DFT results

- InGaZnO4 in the amorphous state, In atom (bonded to 5 O at 2.04 to 2.17 Å), defect-free, quenched sample 1: LAK on r2SCAN geometries (remark: such values missed their lab check, which had only other elements; a learned potential made the glass) quadrupole coupling C_Q of ¹¹⁵In -159 MHz
- amorphous multicomponent oxide with In, Ga and Zn cations in a mole ratio of 4:2:3, In atom (bonded to 5 O at 2.06 to 2.23 Å), defect-free, quenched sample 6: r2SCAN (remark: such values missed their lab check, which had only other elements; a learned potential made the glass; the sign means little, as η is near 1) quadrupole coupling C_Q of ¹¹⁵In -142 MHz, field-gradient asymmetry η 0.93